rhombohedral La2Pd6AlB (No. 166)
functional: DFT (r2SCAN)
mean atomic volume: 18.5 Å3/atom

orthorhombic HfNiGa4 (No. 63)
functional: DFT (r2SCAN)
Fermi-level DOS including spin-orbit effects: 0.32 per eV per atom

monoclinic Pd6Au2In (No. 12)
functional: DFT (r2SCAN)
Bader partial charge averaged over Pd sites: -0.07 e
Bader partial charge averaged over Au sites: -0.26 e
Bader partial charge averaged over In sites: 0.93 e

tetragonal FePt2 (No. 141)
functional: DFT (r2SCAN)
mean atomic volume: 14.4 Å3/atom